DFT results

r2SCAN+rVV10 run on LaAuSb₂ (I4/mmm) finished: mean Bader charge (La) = 1.52 e, mean Bader charge (Au) = -0.57 e, mean Bader charge (Sb) = -0.48 e
r2SCAN+rVV10 run on C₂H₆GaI₃Se (P2₁/c) finished: mean Bader charge (Ga) = 1.04 e, mean Bader charge (C) = -0.25 e, mean Bader charge (H) = 0.08 e, mean Bader charge (Se) = 0.23 e, mean Bader charge (I) = -0.42 e
r2SCAN+rVV10 run on K₅AgO₂S (P4/mmm) finished: mean Bader charge (K) = 0.79 e, mean Bader charge (Ag) = 0.18 e, mean Bader charge (O) = -1.29 e, mean Bader charge (S) = -1.56 e
r²SCAN run on Ni₂P (dinickel phosphide) (Pnma) finished: mean Bader charge (Ni) = 0.22 e, mean Bader charge (P) = -0.44 e
r²SCAN run on FeAl (P21/m) finished: mean Bader charge (Fe) = -1.25 e, mean Bader charge (Al) = 1.25 e
r²SCAN run on BaMgGa₃ (I4̄m2) finished: mean Bader charge (Ba) = 1.18 e, mean Bader charge (Mg) = 1.42 e, mean Bader charge (Ga) = -0.87 e
r²SCAN run on Hf₄Fe₂In₃Sn₂ (P2/m) finished: mean Bader charge (Hf) = 1.28 e, mean Bader charge (Fe) = -1.18 e, mean Bader charge (In) = -0.47 e, mean Bader charge (Sn) = -0.68 e
r2SCAN+U run on SrAmVO₄ (I4mm) finished: mean Bader charge (Sr) = 1.58 e, mean Bader charge (Am) = 1.86 e, mean Bader charge (V) = 2.00 e, mean Bader charge (O) = -1.36 e
r²SCAN run on MgZr₂Al (P4/mmm) finished: mean Bader charge (Mg) = 1.18 e, mean Bader charge (Zr) = -0.13 e, mean Bader charge (Al) = -0.84 e
r²SCAN run on NiSnGe (Pnma) finished: mean Bader charge (Ni) = -0.41 e, mean Bader charge (Sn) = 0.41 e, mean Bader charge (Ge) = 0.00 e
r²SCAN run on Ca5Zn4Sn (P4/mmm) finished: mean Bader charge (Ca) = 1.30 e, mean Bader charge (Zn) = -1.28 e, mean Bader charge (Sn) = -1.38 e
r2SCAN+rVV10 run on C₁₂H₄₀As₂Mn₃N₈S₈ (P1̄) finished: mean Bader charge (N) = -1.18 e, mean Bader charge (H) = 0.17 e, mean Bader charge (Mn) = 1.37 e, mean Bader charge (C) = 0.22 e, mean Bader charge (As) = 1.20 e, mean Bader charge (S) = -0.83 e
r2SCAN+rVV10 run on Bi₂Sn₃Se₆ (R3̄m) finished: mean Bader charge (Bi) = 1.08 e, mean Bader charge (Sn) = 0.93 e, mean Bader charge (Se) = -0.83 e
r2SCAN+rVV10 run on C₁₂H₁₅BrN₂O₂ (P2₁/m) finished: mean Bader charge (C) = 0.11 e, mean Bader charge (H) = 0.00 e, mean Bader charge (O) = -0.41 e, mean Bader charge (N) = -0.28 e, mean Bader charge (Br) = 0.04 e
r²SCAN run on MgRhIrO6 (P-31c) finished: mean Bader charge (Mg) = 1.75 e, mean Bader charge (Rh) = 1.73 e, mean Bader charge (Ir) = 2.15 e, mean Bader charge (O) = -0.94 e
r²SCAN run on La₃NbO₄Se₂F₂ (Pnma) finished: mean Bader charge (La) = 2.13 e, mean Bader charge (Nb) = 2.77 e, mean Bader charge (O) = -1.26 e, mean Bader charge (Se) = -1.24 e, mean Bader charge (F) = -0.82 e
r²SCAN run on SrAu₃ (Pnma) finished: mean Bader charge (Sr) = 1.47 e, mean Bader charge (Au) = -0.49 e
r²SCAN run on ZrSnO₄ (I4̄m2) finished: mean Bader charge (Zr) = 2.69 e, mean Bader charge (Sn) = 2.62 e, mean Bader charge (O) = -1.33 e
r²SCAN run on WFe₄Ir (F4̄3m) finished: mean Bader charge (W) = 0.68 e, mean Bader charge (Fe) = 0.08 e, mean Bader charge (Ir) = -1.01 e
r2SCAN+rVV10 run on C₈H₈CuN₁₀O₄ (P2₁/c) finished: mean Bader charge (Cu) = 1.24 e, mean Bader charge (C) = 0.91 e, mean Bader charge (O) = -0.52 e, mean Bader charge (N) = -0.83 e, mean Bader charge (H) = 0.23 e
r²SCAN run on AgAu₃Zn (P1̄) finished: mean Bader charge (Ag) = 0.22 e, mean Bader charge (Au) = -0.29 e, mean Bader charge (Zn) = 0.66 e
r²SCAN run on Hf₂WPd (P4/mmm) finished: mean Bader charge (Hf) = 1.34 e, mean Bader charge (W) = -1.32 e, mean Bader charge (Pd) = -1.36 e
r²SCAN run on Cr₂FePd₈ (C2/m) finished: mean Bader charge (Cr) = 0.93 e, mean Bader charge (Fe) = 0.84 e, mean Bader charge (Pd) = -0.34 e
r2SCAN+rVV10 run on C24H20N2O12 (P-1) finished: mean Bader charge (C) = 0.44 e, mean Bader charge (H) = 0.34 e, mean Bader charge (O) = -1.24 e, mean Bader charge (N) = -1.22 e
r²SCAN run on Sc4GeCAs (I4mm) finished: mean Bader charge (Sc) = 1.58 e, mean Bader charge (Ge) = -2.14 e, mean Bader charge (C) = -2.25 e, mean Bader charge (As) = -1.94 e
r²SCAN run on Mg₂HfSn (P4/mmm) finished: mean Bader charge (Mg) = 1.43 e, mean Bader charge (Hf) = -0.57 e, mean Bader charge (Sn) = -2.29 e
r2SCAN+rVV10 run on KUTaS6 (P312) finished: mean Bader charge (K) = 0.85 e, mean Bader charge (U) = 2.18 e, mean Bader charge (Ta) = 2.23 e, mean Bader charge (S) = -0.88 e
r²SCAN run on YScRh₂Ga₄ (Amm2) finished: mean Bader charge (Y) = 1.69 e, mean Bader charge (Sc) = 1.60 e, mean Bader charge (Rh) = -1.33 e, mean Bader charge (Ga) = -0.16 e
r²SCAN run on Cu(O₂)(SeO₃) (P2₁/c) finished: mean Bader charge (Cu) = 1.24 e, mean Bader charge (Se) = 2.07 e, mean Bader charge (O) = -0.66 e
r²SCAN run on NdFe₄Sb₁₂ skutterudite finished: mean Bader charge (Nd) = 1.52 e, mean Bader charge (Fe) = -0.04 e, mean Bader charge (Sb) = -0.11 e
r²SCAN run on Rb₂RaCd₂O₄ (C2/m) finished: mean Bader charge (Rb) = 0.82 e, mean Bader charge (Ra) = 1.56 e, mean Bader charge (Cd) = 1.04 e, mean Bader charge (O) = -1.32 e
r²SCAN run on ordered PtGe₀.₅Si₀.₅ (P2₁/m) finished: mean Bader charge (Pt) = -0.91 e, mean Bader charge (Ge) = 0.56 e, mean Bader charge (Si) = 1.27 e